1. LiMn2P (space group F-43m): r2SCAN meta-GGA magnetic moment per atom 0.50 Bohr magnetons per atom